Computed values

trigonal InSb<sub>2</sub>AlN<sub>4</sub> in P3m1, no. 156 by DFT-PBE => near-Fermi-level density of states (DOS, window half-width ≈ 0.2 eV) 0.411 states/eV per atom